Computed values

* Li3B5O8(OH)2 [No. 92]: HSE06 hybrid DFT calculated bandgap 7.88 eV
* LiSb3O4Br2 [No. 38]: r2SCAN meta-GGA second-order elastic constant C44 19.1 GPa, second-order elastic constant C55 15.0 GPa, second-order elastic constant C66 21.8 GPa
* Hf4InSnB2 [No. 187]: r2SCAN meta-GGA imaginary part of the dielectric constant due to interband transitions at 0.5 eV 32, imaginary part of the dielectric constant due to interband transitions at 0.75 eV 39, imaginary part of the dielectric constant due to interband transitions at 1 eV 24, imaginary part of the dielectric constant due to interband transitions at 1.25 eV 24, imaginary part of the dielectric constant due to interband transitions at 1.5 eV 22, imaginary part of the dielectric constant due to interband transitions at 2 eV 13
* Ba6As3N [No. 148]: HSE06 hybrid DFT calculated lowest direct bandgap 1.36 eV, calculated E_gap with SO coupling 1.23 eV
* Sc3Co8Ga [R3m]: r2SCAN meta-GGA nearest-neighbour spacing d(Co–Co) 2.39 Å, nearest-neighbour bond length d(Sc–Co) 2.74 Å, nearest-neighbour bond length d(Co–Ga) 2.75 Å
* ScCrZn4 [No. 216]: r2SCAN meta-GGA Sc atomic magnetic moment μ(Sc) -0.25 μ_B, Cr atomic magnetic moment μ(Cr) 3.60 μ_B, Zn atomic magnetic moment μ(Zn) -0.06 μ_B
* Fe3Pd13 [No. 38]: r2SCAN meta-GGA bulk modulus 182 GPa
* La2ScSnC [P4/mmm]: r2SCAN meta-GGA reflectance at 450 nm 41 %, reflectance at 550 nm 45 %, reflectance at 633 nm 45 %, reflectance at 650 nm 44 %